First-principles data

| Crystal | Symmetry | Theory | Theoretical smallest direct gap [eV] |
|---|---|---|---|
| Sr₂SiF₈ | C2/m, monoclinic | hybrid DFT (HSE06) | 8.901 |